Simulation summary

CrPO5, substitutional silicon on the phosphorus site in a sheet, 1/4 substitution / r2SCAN / lattice parameter a 5.811 Å / thickness between the outermost atoms 5.832 Å / mean dopant-site bond length (CN = 4) 1.615 Å / ΔA_atom/A_atom 0.733 %
Ti2MnFePt2Al2 (P-4m2), Co substituting for Fe, 1 in 4 / PET-OMat-S (machine-learned potential) / substitution energy -0.21 eV
Ca3InN3 (Cmcm), (001)-oriented surface, 7.5 Å slab / PBEsol / EA 3.20 eV
Y3PdAg2 (P4/mmm), (110)-oriented surface, 10.0 Å slab / optB86b-vdW (remark: doubtful: it includes the strain energy of another functional's geometry) / specific surface energy 1.20 J/m^2
Cd2Zn3HgS5Te (P1) / HSE06 / average bond length from Hg to its 4 closest atoms 2.631 Å
ordered Hf0.5Zr0.5NbSn (I4mm), neutral vacancy on the hafnium sublattice, supercell size: 30 atoms, reference: pure elements / PET-MAD-S 1.6 (machine-learned potential) / formation energy E_f 2.71 eV
Rb2KOCl (Cmcm), (110)-oriented surface, 3.9 Å slab / r2SCAN / EA 0.78 eV
Co5GaBC (Imm2) / PBEsol / average bond length from C to its 7 closest atoms 1.983 Å
SrAlSiH, slab model of the (11-20) surface, around 8 angstroms thick, outermost hydrogen swapped out for bromine / PBEsol / VBM depth below vacuum 4.43 eV
Co2Ag (P-3m1), (10-10) surface, 6.8 Å film / r2SCAN / specific surface energy 1.27 J/m^2
Ba3SrNb2O9 (P-3m1), substitutional chlorine on the oxygen site (6-fold site), 1/18 substitution / HSE06 / calculated widest band gap in the vicinity of the Fermi level 3.841 eV / calculated occupied-unoccupied gap 0.000 eV
Sc2Cu2In (P4/mbm), (101) surface, 12.3 Å film / HSE06 / calculated band gap 0.00 eV
ordered Ga0.5Al0.5BP2 (Cm), (010)-oriented surface, 5.2 Å slab / r2SCAN / work function 5.54 eV
Sn3Ge3Si8 (P1), neutral vacancy on the silicon sublattice (site 1 of 8), 42-atom supercell / PBEsol / average outward breathing displacement of the defect's nearest neighbours -0.477 Å / greatest distance moved by any host atom 1.651 Å
Ga6As5Sb (Pmm2), neutral vacancy on the arsenic sublattice (site 2 of 3), 24-atom supercell / PBEsol (remark: doubtful: the moment doesn't fit the electron count, so bands are partly filled on this k-mesh) / net spin magnetic moment per cell 0.667 μB / largest on-site spin moment 0.063 μB
FeSO4 (Pmn2_1), (100)-oriented surface, 8.9 Å slab / HSE06 (remark: not the ground state; doubtful: the result may have an error that comes from the set-up or the analysis) / largest on-site spin moment 3.586 μB
Sc6Sn2O (Fm-3m), (111)-oriented surface, 10.2 Å slab / HSE06 / average DOS within approximately ±0.2 eV of the Fermi level 0.946 states/eV per atom
Rh3NiB2 (C2/m) / r2SCAN / volume 11.3 Å³ per atom
HfGeO4 (P2_12_12), neutral oxygen interstitial, supercell size: 24 atoms, reference: pure elements / HSE06 (remark: doubtful: it includes the strain energy of another functional's geometry) / formation energy E_f 2.40 eV
Ti4MnAu3 (P4/mmm), substitutional zirconium on the titanium site (13-fold site), doped with 12.5% zirconium / r2SCAN (remark: doubtful) / net spin magnetic moment per cell 3.589 μB
LiSeAsS (Cm), (010)-oriented surface, 5.3 Å slab / HSE06 / VBM depth below vacuum 5.62 eV
NiAl2 (Immm) / vdW-DF-cx / average DOS within approximately ±0.2 eV of the Fermi level 0.272 states/eV per atom / average v_F 7.542 10⁵ m/s
Ni5GaSe8 (I-4m2), neutral nickel interstitial, 28-atom supercell / PBEsol / average DOS within approximately ±0.4 eV of the Fermi level 0.645 states/eV per atom
V3GaC (Cmcm), substitutional silicon on the carbon site, 1/6 substitution / optPBE-vdW / average DOS within approximately ±0.4 eV of the Fermi level 0.727 states/eV per atom
Zr2CoSi2 (C2/m), (010)-oriented surface, 5.8 Å slab / HSE06 (remark: doubtful: it includes the strain energy of another functional's geometry) / specific surface energy 2.61 J/m^2
A15 Nb3Ga (Pm-3n) / PBEsol / enthalpy of formation -0.22 eV atom⁻¹
Co6BSn2 (Fm-3m) / r2SCAN / enthalpy of formation 0.08 eV atom⁻¹
Zr4Sn2CN (P-3m1), neutral antisite tin on the zirconium sublattice (next to 3 C), 32-atom supercell / N12 / average DOS within approximately ±0.4 eV of the Fermi level 0.436 states/eV per atom
Ag2AuGaF6 (C2/m), neutral vacancy on the fluorine sublattice (2-fold site), 30-atom supercell / r2SCAN / calculated widest band gap in the vicinity of the Fermi level 0.939 eV / calculated occupied-unoccupied gap 0.000 eV
ordered Ca2Zn0.5Cd0.5N2 (Cmmm) / vdW-DF-C09 / volume 16.2 Å³ per atom
PaCl4 (I4_1/amd) / r2SCAN / net magnetization 0.20 μB/atom
SrBi2O6 (P-31m), substitutional copper on the bismuth site, 1/6 substitution / HSE06 / lattice parameter a 5.427 Å / c-axis length 5.409 Å / mean dopant-site bond length (CN = 6) 1.868 Å / ΔV/V (per-atom volumes) -3.796 %